Calculated properties

With r²SCAN+rVV10, we obtain for the ligand transfer F* + TiBr4 → Br* + TiFBr3, which hands Br to a top Ga atom (originally bonded to 3 F and 2 O) on surface-fluorinated β-Ga2O3(010), 11.6 F nm⁻² (surface unit cell of 1.37 nm²) (remark: the surface is metastable, as it has a lower form) a Br-Ga separation at the saddle point (bond formed in the reaction) of 2.37 Å, a Ti-F separation at the saddle point (bond formed in the reaction) of 3.00 Å, a r(Ti-Br) at the TS, bond broken of 2.78 Å and a minimum possible magnitude of the TS imaginary frequency of 14 cm-1.